Calculated properties

Formula & Space group & Functional & Result \\
\hline
ZrRhAu$_2$ & P4/nmm & DFT-r2SCAN & mean Zr Bader volume 12.7 Å³; mean Rh Bader volume 17.1 Å³; mean Au Bader volume 19.6 Å³ \\
MgZn & Cmcm & DFT-r2SCAN & ε$_2$^inter(3 eV) 7.4; ε$_2$^inter(5 eV) 1.5 \\
MgAu$_2$Zn & P4/mmm & DFT-r2SCAN & spectral reflectance R(λ) at 450 nm 83 %; spectral reflectance R(λ) at 550 nm 81 %; spectral reflectance R(λ) at 633 nm 75 %; spectral reflectance R(λ) at 650 nm 75 % \\
RbMgMnCl$_6$ & C2 & r2SCAN+U+rVV10 & mean Rb Bader volume 28.5 Å³; mean Mg Bader volume 5.4 Å³; mean Mn Bader volume 9.5 Å³; mean Cl Bader volume 31.6 Å³ \\